1. LaCuAlSi$_2$ (I-4m2): SG4 density of states within about 0.4 eV of the Fermi energy 0.413 states/eV per atom